Calculated properties

oxygen vacancy near the a-SiO2/β-Ga2O3(-201) interface, 4.2 Å into the amorphous SiO2 from interface 2, at a site bonded to 2 Si by TASK (remark: one site in one model; the same calculation in HSE06 missed its lab check) -> U_eff (q = +1) 0.32 eV
reaction Ni(Me-amd)2(g) → Ni(s) + 2 C2H4(g) + 4 HCN(g) + 3 H2(g), Me-amd: N,N'-dimethylacetamidinate by CCSD(T) with measured sublimation enthalpies -> change in enthalpy on reaction, ΔH, at 298 K 5.27 eV
surface reaction CH3CH2OH* → CH3CHOH* + H* on the (0001) face of ruthenium at an initial methylcyclopentadienyl (MeCp) coverage of 1.9 nm⁻², 1.59 nm² cell by harmonic transition-state theory on rev-vdW-DF2 (remark: this method missed its lab check on clean surfaces' barriers; any barrier to entering the layer is left out) -> log10 of the unblocked reaction probability per gas-surface encounter at 300 °C (no blocking by the layer) -4.1
8-formula-unit perovskite BaTiO3 cell containing 1 Mg and 2 Nb in place of Ti atoms, lowest arrangement found, stress-free, space group Cm, pseudocubic axes a ≤ b ≤ c, single domain at 0 K and fixed strain by DFT-LDA (remark: the same calculation in r2SCAN+rVV10 missed its lab check; the cell is polar, so this may be a frozen ferroelectric's response) -> mean static relative permittivity 88.4, static dielectric constant ε_0 in the a direction 89.0, static dielectric constant along b 89.0, static dielectric constant along c 87.2
wurtzite cadmium(II) sulfide (space group No. 186), erbium dopant on a cadmium site, with the pure elements as reservoirs by r2SCAN+rVV10 with HSE06 band edges (remark: the guest's 4f shell is frozen; not checked against measurements) -> formation energy with the Fermi level at midgap -3.33 eV, lowest-formation-energy charge state at midgap 1 e
zinc-blende gallium(III) phosphide, diffusion of interstitial germanium, path: the lowest for long-range travel, charge 0 by hybrid DFT (HSE06) (remark: a rival form or path lies close; not checked against measurements) -> migration volume ΔV_m = ∂E_m/∂P 0.3 Å³, rate of change of the diffusion barrier with equibiaxial tensile strain in the (001) plane, lowest value over orientations -37 meV/%, rate of change of the diffusion barrier with equibiaxial tensile strain in the (001) plane, highest value over orientations 59 meV/%, lowest (signed) strain coefficient of the migration energy among orientations, under uniaxial tension along [110] -90 meV/%, max. dE_m/dε over orientations (uniaxial stress ∥ [110], tensile ε > 0) 54 meV/%
rutile TiO2 (space group P42/mnm), Pt on Ti's site, net spin 2 μB at charge +2 and 1 μB at charge +1 by hybrid DFT (HSE06) (remark: the spin is unsure; depends on the cell's size) -> ΔQ (+2/+1) 2.41 amu^½ Å, maximum ionic displacement between the +2 and +1 charge states 0.19 Å
ZnO (zinc(II) oxide) (space group No. 186), wurtzite structure, under a constant hydrostatic tension of 2 GPa by DFT (PBEsol) -> lattice parameter a 3.247 Å, unit-cell parameter c 5.243 Å
OH-terminated SiO2(101) (α-cristobalite, single silanols, 4.9 OH nm⁻²), etch step (*O)3SiF + HF(g) + H2O(g) → (*O)2SiF2 + *OH + H2O(g) (HF breaking the Si-O back bond, with H2O as the proton's relay; biaxially strained by +2%), 1.70 nm² cell by r2SCAN+rVV10 (remark: this method missed its lab check on barriers; a better way to the gas may need less; a higher saddle may lie on the way; a lower path may exist) -> effective barrier (largest energy rise from an earlier to a later state along the pathway, including desorption) 1.18 eV
H-capped Si0.5Ge0.5(100)-(2×1) surface (one H per dimer atom) in which 1.6 H per nm² have been exchanged for F, recoil ejection of SiF from the surface, kick along the outward normal to the group SiF as a whole, which has 1 Si-Si and 2 Si-Ge bonds to the surface and whose Si lies 1.55 Å below the highest atom, 1.22 nm² cell at 0 K by DFT (r2SCAN) (remark: not checked against measurements) -> ΔE for removal of neutral SiF to infinity (all atoms frozen) 6.05 eV
m-zirconium oxide, silver dopant on a zirconium site, net spin 0 μB at charge +1 and 1 μB at charge 0 by DD-r2SCAN (remark: the same atoms are lower as another defect; the spin is unsure; one charge is never the lowest (negative U); such values missed their lab check) -> E_em for electron capture at q = +1 (vertical, if radiative) 2.71 eV
B1 magnesia, aluminum dopant on a magnesium site next to a magnesium vacancy defect, charge +1, spin 1, about C2v symmetry, nucleus: Mg with 6 O at 2.04 to 2.15 Å, 2.15 Å from the atom with the most spin, mean of 4 alike by r2SCAN on HSE06 geometries (remark: the isotropic part lacks core polarization) -> isotropic HFCC of magnesium-25 1.19 MHz, ²⁵Mg axial hyperfine parameter b (A∥ = a + 2b) -0.06 MHz
(NH2 + H)/AlN(10-10) at a coverage of one NH2 on each surface Al and one H on each surface N, reaction N-AlCl2* + NH2 → N-AlCl(NH2)* + Cl (ligand's substitution by a radical; following N-H* + AlCl3 → N-AlCl2* + HCl; the grafted Al is bonded to one N and two NH2 of the surface), 0.93 nm² cell by transition-state theory on r2SCAN+rVV10 (remark: not checked against measurements; a barrierless path may exist; the products lie above the transition state) -> log10 of the reaction rate per free site (s⁻¹) from the gas phase at 1 Torr and 100 °C -1.4, log10 of the reaction rate per free site (s⁻¹) from the gas phase at 1 Torr and 200 °C -0.5, log10 of the reaction rate per free site (s⁻¹) from the gas phase at 1 Torr and 300 °C 0.1, log10 of the reaction rate per free site (s⁻¹) from the gas phase at 1 Torr and 400 °C 0.6, log10(k_f/s⁻¹) at 100 °C starting from the adsorbed pre-reaction complex 4.5, log10(k_f/s⁻¹) at 200 °C starting from the adsorbed pre-reaction complex 5.9
decomposition of surface-bound CO2 to surface-bound CO and O on Si-terminated Mo3Si(110) bearing a CO precoverage of 3.0 per nm², 1.35 nm² cell by harmonic transition-state theory on RPBE//rev-vdW-DF2 -> log10 of the site-normalized backward rate constant in s⁻¹ at unit coverages, 300 °C 0.3
amorphous In-Ga-Zn oxide (In:Ga:Zn = 1:4:1), Ga atom (neighbours O at 1.89, 1.93, 1.95, 2.01 and 2.28 Å; H at 1.77 Å; nearest metal Ga at 2.97 Å; 1.77 Å from the defect) at interstitial H (charge -1; as H on metal; nearest metals Ga at 1.8 Å, In at 1.9 Å, Ga at 2.2 Å, Ga at 3.2 Å and Ga at 3.3 Å) by HSE06 on r2SCAN geometries (remark: such values missed their lab check; a learned potential made the glass; usually not the lowest form at this charge; includes a lasting rearrangement of the glass) -> ⁷¹Ga quadrupole coupling C_Q (eQV_zz/h) 17.0 MHz, η (EFG) 0.43
In-N bond cleavage of In(OH)2(H2O)-NHIn(OH)2(H2O) by aqueous H2O2 on a path conserving the O-O bond of H2O2, with In(OH)2(H2O)-NHIn(OH)2(H2O) a cluster model of InN, 3 further explicit waters, etchant at 1 mol/L, a path on which the metal first binds the new group by ωB97M-V/SMD//B3LYP-D4 (remark: this method missed its lab check; includes the metal's uptake of water; the metal may hold too few waters; forms with a further bridge, which can be much lower, were left out) -> ΔG(separated reactants → reactant complex) at 25 °C -39.1 kJ/mol, Gibbs energy of activation for TS1 measured from the separated reactants (In-O formation and H transfer, 25 °C) -16.1 kJ/mol, Gibbs free energy of the intermediate (bond intact, new non-water ligand on the metal) relative to the separated reactants at 25 °C -36.4 kJ/mol, Gibbs free energy change ΔG on going from the separated reactants to the second TS (In–N scission) at 25 °C 20.6 kJ/mol, relative Gibbs energy of the post-reaction complex (25 °C, separated reactants as zero) -48.6 kJ/mol
Si2H6 on the Si-terminated (10-12) surface of NbSi2 precovered with 16.9 Nb/nm², 1.53 nm² cell by rev-vdW-DF2 (remark: the surface itself rearranges; the layer rearranges into a lower form than its reference; an adsorbed state may be short-lived; it may split as it lands; the layer has a lower arrangement that the search missed; the layer is metastable) -> net Bader charge of the adsorbate -1.11 e, change in work function due to adsorption 0.16 eV, top harmonic vibrational frequency of the adsorbed species 2138 1/cm
F interstitial in amorphous Ga2O3 by DD-PBE0 (remark: a learned potential made the glass; not checked against measurements; a lower hop is often missed; one hop doesn't show how mobile it is) -> std. dev. over sites of the minimum single-hop F migration energy, charge state -1 0.46 eV
amorphous InGaO_x (In/Ga = 2/1), O atom (bonded to 2 In and 1 Ga at 1.87 to 2.16 Å), defect-free, quenched sample 4 by r2SCAN with semicore states (remark: such values missed their lab check; a learned potential made the glass) -> ¹⁷O quadrupole coupling constant (C_Q) 2.13 MHz
InGaZnO4 (IGZO) (space group No. 10), nitrogen dopant on an oxygen site next to an indium vacancy defect, Ga and Zn ordered in rows, charge +1, spin 1/2, on the In site with 6 O at a mean 2.19 Å and the O site with 1 Ga and 3 In at a mean 2.15 Å, about C1 symmetry, nucleus: N with 2 O at 1.37 to 1.38 Å, part of the defect and with the most spin by PBEsol on HSE06 geometries -> isotropic hyperfine parameter A_iso of ¹⁴N 27.7 MHz, nitrogen-14 anisotropic hyperfine parameter (A∥ − a)/2 38.4 MHz, quadrupolar coupling constant C_Q for nitrogen-14 4.96 MHz, spin density integrated over the atom's Voronoi cell 0.646 electrons
aqueous [TiCl4(H2O)2]⁻, octahedral, doublet by ωB97M-V/SMD//B3LYP-D4 with no outer waters -> WBI_min(Ti–Cl) 0.55, highest Wiberg bond index (WBI) between Ti and Cl 0.72, WBI_min(Ti–OH2) 0.28, max. WBI(Ti–OH2) 0.30
perovskite PbTiO3:Zr (6 Zr_Ti per 8 f.u.), one quasi-random cell, stress-free, space group Cc by r2SCAN+rVV10 (remark: not checked against measurements) -> VBM O fraction 0.69, VBM Pb fraction 0.30, Ti-projected weight of the conduction band edge 0.44, Pb-projected weight of the conduction band edge 0.29, O-projected weight of the conduction band edge 0.16, Zr-projected weight of the conduction band edge 0.11
OsAl (space group Pm-3m), Au migration by the vacancy mechanism, on Al's site, paired with a vacancy of Al by PBEsol on r2SCAN geometries (remark: not checked against measurements; a lower, disordered structure isn't counted; in the lowest pair an atom of Os has filled the Al vacancy and left its own site empty) -> impurity–vacancy binding energy (positive if attractive) 0.60 eV
InP (F-43m) with Ga on 1.56% of the In sites (3.1×10²⁰ cm⁻³), periodic array of neutral dopants, at the undoped r2SCAN+rVV10 lattice, no spin-orbit coupling by DFT (r2SCAN) (remark: not checked against measurements) -> host-core-aligned shift of the valence band maximum (VBM) with doping -0.004 eV, unfolded spectral weight of the valence band maximum 100 %, Ga character at the top of the valence band 0.2 %, ΔE_C on doping (host-core aligned) -0.017 eV, remaining spectral weight at the bottom of the conduction band 99 %, gallium character of the conduction band edge 1.1 %